Calculated properties

According to r2SCAN, Cd3Gd (P6_3/mmc, #194) has an elastic stiffness C11 of 76.4 GPa, an elastic stiffness C12 of 60.0 GPa, an elastic stiffness C13 of 40.4 GPa, an elastic stiffness C33 of 118 GPa and an elastic stiffness C44 of 26.0 GPa.